Simulation summary

Ge$_3$Ti$_5$ (space group P6$_3$/mcm) by r2SCAN meta-GGA -> spin moment of titanium 0.00 Bohr magnetons
Au$_2$Ti (space group I4/mmm) by PBE+D3 -> spin moment of titanium 0.41 Bohr magnetons
CdI2-type titanium dichloride (space group P$\bar{3}$m1) by DFT (PBE) -> spin moment of titanium 1.20 Bohr magnetons
tetratitanium heptoxide (space group P$\bar{1}$) by AM05 -> spin moment of titanium 0.18 Bohr magnetons
orthorhombic O$_3$TiY by r²SCAN+D4 -> spin moment of titanium 0.65 Bohr magnetons; vs measured: ordered moment 0.77 μB (powder, for Ti, low temperature, neutron diffraction)
C14 Cr$_2$Ti (space group P6$_3$/mmc) by r²SCAN+D4 -> spin moment of titanium 0.00 Bohr magnetons, spin moment of chromium 0.00 Bohr magnetons
Ti2Ga (space group P63/mmc) by BLYP -> spin moment of titanium 0.00 Bohr magnetons
titanium(III) oxychloride (space group Pmmn) by r²SCAN+U+rVV10 -> spin moment of titanium 0.68 Bohr magnetons
gamma-titanium aluminide by BLYP -> spin moment of titanium 0.00 Bohr magnetons
B19 PtTi (space group Pmma) by r²SCANh -> spin moment of titanium 0.41 Bohr magnetons
InPd$_2$Ti (space group Fm$\bar{3}$m) by RPBE -> spin moment of titanium 0.00 Bohr magnetons
beta-AuTi$_3$ (space group Pm$\bar{3}$n) by BEEF-vdW -> spin moment of titanium 0.00 Bohr magnetons
B19 TiPd (space group Pmma) by DFT (PBE) -> spin moment of titanium 0.00 Bohr magnetons
A15 IrTi$_3$ by optB86b-vdW -> spin moment of titanium 0.00 Bohr magnetons
Ti4Ni2O (space group Fd-3m) by rVV10 -> spin moment of titanium 0.12 Bohr magnetons, spin moment of nickel 0.11 Bohr magnetons
rhombohedral titanium(III) fluoride by r²SCAN+D3 -> spin moment of titanium 0.72 Bohr magnetons